Calculated properties

Task: estimate the HISS result for a (100)-oriented Mn$_{2}$Fe surface (C2/m, monoclinic) (17.3 Å slab).
Answer: work function Φ 4.32 eV